1. CuNbF6 (R-3): r2SCAN shifted to the HSE06 gap index of refraction at 589 nm for light polarized perpendicular to the c-axis 3.32, refractive index along the c axis at 589 nm 4.93
2. CsLa<sub>2</sub>CuSe<sub>3</sub>S (Cmcm, #63): r2SCAN+rVV10 shifted to the HSE06 gap refractive index n along [100] at λ = 589 nm 2.66, n<sub>b</sub>(589 nm) 2.54, refractive index along the c axis at 589 nm 2.70